## β-tin (space group #141), -1% isotropic strain within the (110) plane
DFT (LDA) results
density of states within about 0.2 eV of the Fermi level: 0.481 states/eV per atom
mean Fermi velocity: 12.56 10⁵ m/s
Drude plasma energy (mean over directions): 9.272 eV
resistivity times mean free path, ρλ (mean over directions): 8.323 10⁻¹⁶ Ω m²
energy relative to the unstrained cell: 1.942 meV/atom
mean in-plane stress, positive in tension: -1.168 GPa

## cubic Ca3SbBr3 (space group #221)
DFT-PBEsol results
elastic constant C44: 14.44 GPa
Poisson's ratio (Hill average): 0.241
longitudinal speed of sound in a polycrystal: 4.082 km/s
transverse speed of sound in a polycrystal: 2.386 km/s
elastic Debye temperature: 249.7 K

## tetragonal K2NaLuF6 (space group #87), cell parameters taken from Rb2NaLuF6
DD-RSH-CAM results
theoretical smallest direct gap: 13.28 eV

## orthorhombic SrAlGaSe4 (space group #40), cell parameters taken from BaAlGaSe4
DFT-PBEsol results
static permittivity: 11.3

## HfNiCu (space group I4mm)
MACE-MPA-0 (machine-learned potential) results
lowest optical phonon at the zone centre (negative if imaginary): 149.1 cm⁻¹

## tetragonal Pt3Ni2Au (space group #123), P = 5 GPa
AM05 results
density of states within about 0.2 eV of the Fermi level: 1.297 states/eV per atom
spin polarisation near the Fermi level: -34.41 %
largest spin moment on one atom: 0.659 μB

## hexagonal YAlGe (space group #189)
DFT (LDA) results
remark: doubtful: it includes the strain energy of another functional's geometry
energy of formation: -0.65 eV/atom

## monoclinic SnSi2O6 (space group #5)
DFT-r2SCAN results
mean distance from Si to its 4 nearest neighbours: 1.622 Å
mean distance from Sn to its 4 nearest neighbours: 1.931 Å

## triclinic ICl3 (iodine trichloride) (space group #2), P = 2 GPa
HISS results
theoretical smallest direct gap: 3.250 eV

## Si3GeSn2 (space group I-4m2), +1% biaxial strain in the (001) plane
DFT (LDA) results
volume: 25.1 Å³/atom

## tetragonal BaZn2SiSn (space group #107)
DFT-PBEsol results
theoretical band gap: 0.00 eV

## rhombohedral SrCaBiBr (space group #160)
PET-MAD-S 1.6+D3(BJ) (machine-learned potential) results
remark: without LO-TO splitting
top optical phonon: 182 cm-1

## rhombohedral Ga2Al3P3As2 (space group #160), +0.5% isotropic strain within the (0001) plane
DFT-r2SCAN results
theoretical band gap: 1.60 eV

## rhombohedral lanthanum ferrite (space group #167), P = 7.5 GPa
DFT-HSE06 results
remark: doubtful
theoretical band gap: 1.59 eV

## tetragonal Ca2Fe2OS2F2 (space group #139)
DFT-PBEsol results
lowest optical phonon at the zone centre (negative if imaginary): 91.43 cm⁻¹

## CsAuHgTe2 (space group Cmme)
DFT-HSE06 results
lowest optical phonon at the zone centre (negative if imaginary): 23.90 cm⁻¹